[GW (G0W0@PBE)] marcasite-type FeP₂ in Pnnm: computed smallest direct gap = 0.986 eV
[PBE+D3(BJ)] trigonal Al₄Te₂SeS in P3m1 (remark: without LO-TO splitting): highest zone-center phonon = 455 cm⁻¹
[DFT-PBE] cubic intermetallic Al₃In in Pm3̄m (remark: without LO-TO splitting): highest zone-center phonon = 237 cm⁻¹
[SCAN] tetragonal intermetallic MnFeNi₂ in P4/mmm: magnetic moment = 2.02 μB per atom